DFT results

Ca2WO5 (C2) by DFT (r2SCAN) => formation energy -2.92 eV/atom
inverse spinel Mg2SnO4 (Imma) by DFT (r2SCAN) => formation energy -2.50 eV/atom
ScZr2N3 (Immm) by DFT (r2SCAN) => formation energy -2.05 eV/atom
CrMoSe2S2 (P-6m2) by r2SCAN+rVV10 => formation energy -0.76 eV/atom